Simulation summary

When cubic Ca3SnSe4 in Pm-3m, no. 221 is calculated with hybrid DFT (HSE06) (remark: doubtful), the energy relative to the composition-weighted average of SnSe and CaSe in their Fm-3m forms is 1.106 meV per atom.
We ran MS2 on CaSnSe2 in P4/mmm (remark: doubtful) and found that its energy relative to the composition-weighted average of SnSe and CaSe in their Fm-3m forms is -11.41 meV per atom.